Computed values

1. a-InGaZnO<sub>4</sub> (cooling rate 270 K/ps), O atom (neighbours Ga at 1.86 Å (which has 4 O), Zn at 2.05 Å (5 O), Ga at 2.06 Å (3 O), In at 2.36 Å (5 O); 2.63 Å from the defect) at an O vacancy (charge 0; the missing O was bonded to 2 In, 1 Ga and 1 Zn; nearest metals Ga at 1.5 Å, Zn at 2.2 Å, In at 2.3 Å, In at 2.8 Å and Ga at 3.3 Å): HSE06 on r2SCAN geometries (remark: such values missed their lab check; a learned potential made the glass) ¹⁷O quadrupolar coupling constant C_Q 2.77 MHz, quadrupolar asymmetry parameter η<sub>Q</sub> 0.64